CsK2TaPo4 in I-42m, No. 121 by r²SCAN+rVV10 -> atomization energy per atom 3.29 eV/atom, crystal density 5.93 g/cm^3, SOC-corrected formation energy -0.624 eV/atom
Ti2Mn5AlB2 in P4/mbm by r2SCAN meta-GGA -> magnetization 0.88 T, spin polarisation P(EF) -68 %
CoNi5 in Cmmm by r2SCAN meta-GGA -> interband contribution to ε2 at 3 eV 12, interband contribution to ε2 at 5 eV 3.7
Lu5Co4Ge10 (lutetium cobalt germanide) in P4/mbm, No. 127 by r2SCAN meta-GGA -> dNN(Co–Ge) 2.29 Å, dNN(Lu–Ge) 2.79 Å
BaHfF6 (barium hafnium fluoride) in Cmme, No. 67 by r2SCAN meta-GGA -> B 63.5 GPa
Ce2MgCu2 intermetallic in P4/mbm, No. 127 by r2SCAN meta-GGA -> unsigned quadrupole coupling constant (QCC) of Cu 28.1 MHz, highest pure quadrupole resonance frequency of copper 14.5 MHz
FeHC5O4 in C2/m, No. 12 by r2SCAN meta-GGA -> L* 42, a* (CIELAB colour) -1, b* -3, CIELAB chroma 3
Ga4Al5 intermetallic in Cmmm, No. 65 by r2SCAN meta-GGA -> C44 11.1 GPa, C55 20.9 GPa, C66 25.9 GPa
Am6MoO12 (americium molybdenum oxide) in R-3, No. 148 by r2SCAN meta-GGA -> N(EF) 0.078 per eV per atom
La2SnO2S3 in Pnma by r2SCAN meta-GGA -> band gap pressure coefficient -5.4 meV/GPa, calculated volumetric deformation potential of the energy gap 0.37 eV, calculated direct band gap deformation potential ∂Eg,dir/∂ln V 0.37 eV, B 68.4 GPa
Ca2GaGe in Amm2 by r2SCAN meta-GGA -> interband contribution to ε2 at 3 eV 13, interband contribution to ε2 at 5 eV 6.2
Cs2PtCl4 (cesium platinum chloride) in P4/mmm, No. 123 by r²SCAN + spin-orbit coupling -> spin-splitting energy ΔE (VB) 0.00 meV, coefficient α of the SOC-induced valence-band spin splitting 0.00 eV Å, spin-orbit-induced spin splitting in the conduction band 0.00 meV, conduction-band spin-splitting coefficient α 0.00 eV Å
AlCrSe3 (aluminum chromium selenide) in P21/m, No. 11 by r²SCAN+rVV10 -> hole effective mass along b 0.61 m_0, hole effective mass at 3° from the a axis 4.4 m_0, hole effective mass mh* at 3° from the (001) normal 24 m_0
KMo3Te3 in P63/m by r²SCAN+rVV10 -> L* 69, a* (CIELAB colour) 1, b* -3, CIELAB chroma 4
MnPt7Ge2Bi2 in I4/mmm by r2SCAN meta-GGA -> formation enthalpy -0.4 eV/atom
ordered Na0.625Li0.375Cl in R-3m, No. 166 by r2SCAN meta-GGA -> dNN(Li–Cl) 2.64 Å, dNN(Na–Cl) 2.72 Å
NaSr4F10 (sodium strontium fluoride) in C2/m, No. 12 by r2SCAN meta-GGA -> magnetization 0.050 T
MgHfPd2Bi2 intermetallic in I-42d, No. 122 by r2SCAN meta-GGA -> dNN(Hf–Pd) 2.74 Å, dNN(Pd–Bi) 2.78 Å, dNN(Mg–Pd) 2.86 Å
Cu6Zn3Sn3Se4S8 in Cm, No. 8 by r²SCAN shifted to the HSE06 gap -> calculated energy difference ΔE (absorption onset minus band gap) 0.03 eV, absorption threshold for vertical transitions at α = 10 μm⁻¹ 1.91 eV, direct-transition absorption coefficient α(589 nm) 16 per μm, photovoltaic efficiency limit of a 0.5 μm film from direct optical transitions 29.6 %
Ca4RhAg in P4/mmm by r2SCAN meta-GGA -> rhodium 4d occupation number per atom 9.1, centre of gravity of the occupied Rh 4d states with respect to the Fermi energy -1.71 eV, silver 4d occupation number per atom 9.9, centre of gravity of the occupied Ag 4d states with respect to the Fermi energy -5.30 eV
CaLaCu4 intermetallic in Immm, No. 71 by r2SCAN meta-GGA -> shear modulus 17.9 GPa, Young's modulus E 49.1 GPa, Poisson's ratio (μ) 0.37, crystal density 5.98 g/cm^3, B 62.3 GPa, universal elastic anisotropy index 0.33
La(SeO4)F in C2/m by r2SCAN meta-GGA -> C11 85.5 GPa, C12 20.5 GPa, C13 39.1 GPa, C22 143 GPa, C23 26.0 GPa, C33 114 GPa
Au4Bi intermetallic in Imma, No. 74 by r2SCAN meta-GGA -> calculated band-gap energy (incl. SOC) 0.00 eV
Tl2AcReO6 in C2/m by r2SCAN meta-GGA -> formation enthalpy -2.0 eV/atom